Calculated properties

At the GGA-PBE level, Sr2WCrO6 (space group P4/mmm) shows a net spin moment of 0.24 Bohr magnetons per atom.
At the PBE+D3(BJ) level, W2MoS6 (space group Cm) shows a mean atomic volume of 17.3 Å³/atom.
At the GGA-PBEsol level, the Ba2PtAuAs2 (11-20) surface (space group P-6m2) (6.6 Å film) shows an electron work function of 3.43 eV.
At the PBE+D3(BJ) level, the (110) surface of KNaLi2Te2 (space group Pmma) (4.6 Å film) shows an EA of 1.84 eV.
According to r²SCAN, In3P2As (space group Imm2) has a lattice parameter along the a axis of 4.225 Å, a b of 12.67 Å, a c-axis length of 5.969 Å, a density of 5.002 g cm⁻³, a mean nearest-neighbor separation of 2.570 Å and a closest atom–atom distance of 2.559 Å.
According to PBE+D4, the InAlCTe (11-20) surface (space group R3m) (7.1 Å film) has an EA of 4.12 eV.
According to GGA-PBEsol, a (110) film of ordered Sc0.5In0.5N (about 9 Å thick ({100} on the underlying cubic axes), with Al for the outermost Sc) has a VBM depth below vacuum of 4.36 eV.
According to GGA-PBEsol, Na2AlGaF8 (space group Amm2) has an E_f of -3.03 eV atom⁻¹.